MS2 run on high-temperature hexagonal cesium trichlorocuprate(II) (P6_3/mmc) finished: magnetic moment = 0.20 μB per atom
LDA run on ZrI4 (P-43m), +1% biaxial strain in the (001) plane (remark: doubtful) finished: electron effective mass = 1.69 electron masses
vdW-DF-cx run on HfZr3O8 (P-4m2) finished: electron effective mass = 0.85 electron masses
LDA run on face-centered cubic palladium finished: density of states within about 0.2 eV of the Fermi level = 2.247 states/eV per atom, mean Fermi velocity = 2.787 10⁵ m/s